Calculations on GeNi (space group P213) with DFT-r2SCAN yield an energy of formation of -0.08 eV/atom.
With RPA@PBEsol, we obtain for IrMo2Ni (space group Cmmm) (remark: doubtful: it includes the strain energy of another functional's geometry) an energy of formation of -0.12 eV/atom.
With DFT-PBEsol, we obtain for Au4CuIn7 (space group P-43m) an energy of formation of -0.16 eV/atom.
Calculations on CuHg2GaTe2S2 (space group C2) with PET-OMat-S (machine-learned potential) yield an energy of formation of -0.26 eV/atom.